Ti$_2$Te [P6$_3$/mmc]; r²SCAN; lowest optical phonon at the zone centre (negative if imaginary) 75.63 cm⁻¹
NbPt3 [Pm-3m], on the lattice of NbCo3; WC; density of states within about 0.2 eV of the Fermi level 0.954 states/eV per atom; mean Fermi velocity 3.569 10⁵ m/s
SnNi$_5$ [C2/m]; PET-OMat-S (machine-learned potential); bulk modulus 177 GPa
3C-SiC, biaxial ε$_∥$ = +1.5%, (111) plane; HSE; calculated smallest direct gap 5.570 eV [experimental value: unstrained SiC (3C, F-43m): smallest direct gap 6.0 eV (298 K)]
CaLaCoGa [F-43m]; HSEsol (remark: not the ground state); density of states within about 0.2 eV of the Fermi level 0.473 states/eV per atom; spin polarisation near the Fermi level 18.60 %; shear modulus (Hill average) 29.76 GPa; Young's modulus (Hill average) 74.24 GPa; elastic constant C11 75.38 GPa; elastic constant C12 35.73 GPa
ordered GeS$_{0.2}$Se$_{0.4}$Te$_{0.4}$ [Cm]; MGGAC; calculated band gap 0.50 eV
Mo2N [P-31m]; GGA-PBEsol; density of states within about 0.2 eV of the Fermi level 0.638 states/eV per atom
Y4ZrTiZn6 [C2/m]; GGA-PBEsol; lowest optical phonon at the zone centre (negative if imaginary) 54.26 cm⁻¹
Ta2VRh [P4/mmm]; AM05; density of states within about 0.2 eV of the Fermi level 0.854 states/eV per atom; mean Fermi velocity 3.400 10⁵ m/s
thortveitite-type Sc2Ge2O7 [C2/m], +1.5% biaxial strain in the (100) plane; MACE-MPA-0 (machine-learned potential); volume 13.0 Å³ per atom
AlHg$_2$CuTeS$_3$ [P1]; BEEF-vdW (remark: doubtful: the gap is so narrow that the bands may be inverted); mean electron effective mass 0.08 electron masses
Ga5P2As2Sb [Imm2]; GGA-PBEsol; volume 22.6 Å³ per atom
GeSi$_8$C [R3m]; AM05; density of states within about 0.2 eV of the Fermi level 0.080 states/eV per atom
Co2In3 [P-3m1]; GGA-PBEsol; volume 17.1 Å³ per atom
BiCa$_2$Br [R-3m]; HSE; lattice constant a 4.640 Å; lattice constant c 21.52 Å; density 4.580 g/cm³; mean distance to the nearest neighbour 3.174 Å; shortest distance from Bi to its first shell of neighbours 3.119 Å; longest distance from Bi to its first shell of neighbours 3.119 Å
ordered MnAl$_{0.5}$In$_{0.5}$ [P4/mmm]; MACE-MPA-0 (machine-learned potential) (remark: doubtful: it relaxed to a cell whose proportions differ from the given one's by over 8%); highest zone-centre vibration of the computed cell 263.2 cm⁻¹; energy of mixing from MnAl and MnIn in the P4/mmm structure 74.24 meV/atom
Zn$_5$BeSe$_6$ [P3m1]; HSE; volume 22.1 Å³ per atom
In$_5$N$_3$P$_2$ [R-3m]; r²SCAN; volume 15.7 Å³ per atom
YMg$_5$ [P4/mmm]; BEEF-vdW; volume 24.2 Å³ per atom
CuNi$_2$Co [P4/mmm]; GGA-PBEsol; volume 10.6 Å³ per atom
Zr$_3$Te [Pm-3m]; HSE (remark: doubtful: it includes the strain energy of another functional's geometry); formation energy -0.39 eV per atom
Ga3AlP2Sb2 [P3m1]; MACE-MPA-0 (machine-learned potential); volume 25.5 Å³ per atom
La5YSc2O12 [P1]; HSE; density 5.535 g/cm³; mean distance to the nearest neighbour 2.206 Å; lattice constant a 6.814 Å; lattice constant b 6.854 Å; lattice constant c 6.863 Å; mean distance from Y to its 6 nearest neighbours 2.313 Å
AuPdRhZr [Pmmm]; r²SCAN; density of states within about 0.2 eV of the Fermi level 0.188 states/eV per atom; mean Fermi velocity 3.849 10⁵ m/s